Computed values

Formula	System	Theory	Remark	Energy difference from the AbbA BaC stacking order [meV per unit cell]
antiparallel ZrS2/GaSe heterobilayer with AbbA AcB stacking (ZrS2 on top)	stacking sequence read from the bottom up, capital letters denote anions, lattice-matched by strain	HSE06-D3(BJ) on r²SCAN+rVV10 geometries	not checked against measurements; sensitive to the layer spacing, which this method didn't relax	93.03